First-principles data

Crystal, Space group, Functional, Result, expt.
pyrite-type SnO2, No. 205, WC, onset energy of strong light absorption (abs. coeff. 10/μm) 3.317 eV; optical reflectivity at a wavelength of 589 nm 16.64 %; n(589 nm) 2.353; n(193 nm) 2.098; k at 193 nm 1.118, "SnO2 (rutile, P42/mnm): refractive index = 2 (approximate)"
ordered Hf0.75Zr0.25O2, No. 6, rMS-RPBEl, onset energy of strong light absorption (abs. coeff. 10/μm) 5.189 eV; optical reflectivity at a wavelength of 589 nm 17.34 %; n(589 nm) 2.427; k at 589 nm 0.000; n(193 nm) 3.231; k at 193 nm 0.965, -